DFT results

Compound & Space group & Case & Method & Result \\
\hline
Mo3S2SeTe3 & Cm, #8 & at 6 GPa & r²SCAN+D3(BJ) & lattice constant a 12.73 Å; lattice constant b 3.320 Å; lattice constant c 10.23 Å; density 7.525 g/cm³; mean distance to the nearest neighbour 2.493 Å \\
In3Se2 & C2/m & - & r2SCAN & lattice constant a 7.089 Å; lattice constant b 4.111 Å; lattice constant c 9.565 Å; density 6.173 g/cm³; mean distance to the nearest neighbour 2.880 Å; mean distance from Se to its 6 nearest neighbours 2.972 Å \\
Hf3ZrCN3 & Pmmm & - & r2SCAN & lattice constant a 3.232 Å; lattice constant b 4.566 Å; lattice constant c 6.471 Å; density 11.84 g/cm³; mean distance to the nearest neighbour 2.275 Å \\
In4Al4NAs7 & R3m & at 1 GPa & r2SCAN & lattice constant a 4.052 Å; lattice constant c 79.35 Å; density 4.881 g/cm³; mean distance to the nearest neighbour 2.399 Å; shortest distance from As to its first shell of neighbours 2.425 Å; longest distance from As to its first shell of neighbours 2.634 Å \\
La-Y-Co compound LaYCo & Immm, #71 & at 8 GPa & r2SCAN & lattice constant a 3.492 Å; lattice constant b 6.739 Å; lattice constant c 11.49 Å; density 7.041 g/cm³; mean distance to the nearest neighbour 2.587 Å; shortest distance from Co to its first shell of neighbours 2.497 Å \\
InAl4N5 (indium aluminum nitride) & Imm2, #44 & biaxially strained by -3% in the (001) plane & r2SCAN & lattice constant a 3.067 Å; lattice constant b 15.47 Å; lattice constant c 4.621 Å; density 4.436 g/cm³; mean distance to the nearest neighbour 1.890 Å; shortest distance from Al to its first shell of neighbours 1.852 Å \\
RuPd2NiGe2 (ruthenium palladium nickel germanide) & P-4m2, #115 & under uniaxial strain of +1% in the [001] direction & r2SCAN & lattice constant a 3.661 Å; lattice constant c 6.454 Å; density 9.942 g/cm³; mean distance to the nearest neighbour 2.436 Å; shortest distance from Ru to its first shell of neighbours 2.425 Å; longest distance from Ru to its first shell of neighbours 2.589 Å \\
SnSi3 (tin silicide) & Cm, #8 & - & r2SCAN & lattice constant a 13.38 Å; lattice constant b 4.037 Å; lattice constant c 7.028 Å; density 3.603 g/cm³; mean distance to the nearest neighbour 2.415 Å; β of the conventional cell 99.80 ° \\
Pb3SnSeTe3 & P4/mmm, #123 & - & r2SCAN & lattice constant a 4.536 Å; lattice constant c 12.80 Å; density 7.577 g/cm³; mean distance to the nearest neighbour 3.154 Å \\
SrAl4S7 (strontium aluminum sulfide) & C2/c, #15 & under uniaxial strain of -1% in the [010] direction & r2SCAN & lattice constant a 16.49 Å; lattice constant b 10.78 Å; lattice constant c 6.825 Å; density 2.396 g/cm³; mean distance to the nearest neighbour 2.289 Å; shortest distance from Sr to its first shell of neighbours 2.943 Å \\
Ni4TeS3 & Pm & -0.75% uniaxial strain along [100] & r²SCAN+rVV10 & lattice constant a 6.213 Å; lattice constant b 3.639 Å; lattice constant c 6.378 Å; density 5.597 g/cm³; mean distance to the nearest neighbour 2.199 Å; shortest distance from Te to its first shell of neighbours 2.442 Å \\
Hf2ZrSe4Te2 & P3m1 & - & r²SCAN+rVV10 & lattice constant a 3.826 Å; lattice constant c 19.29 Å; density 6.923 g/cm³; mean distance to the nearest neighbour 2.723 Å; shortest distance from Te to its first shell of neighbours 2.880 Å; longest distance from Te to its first shell of neighbours 2.904 Å \\